DFT results

ωB97M-V/SMD//B3LYP-D4 with no outer waters predicts that [Ru(C6H5O7)(H2O)3]⁻ dissolved in water (octahedral, singlet, ligand bound by 1 alcohol OH and 2 carboxyl O, protonated at coordinated alcohol O; ligand, in any protonation state: citrate) has a smallest Wiberg index between ruthenium and a coordinated carboxyl oxygen of 0.36, a Ru–O(ligand carboxyl) Wiberg bond order (max.) of 0.37, a Wiberg bond order from ruthenium to the ligand's alcohol OH of 0.33, a min. Ru–O(aqua) Wiberg bond order (WBO) of 0.25 and a greatest Ru–O_w Wiberg index among the water ligands of 0.26.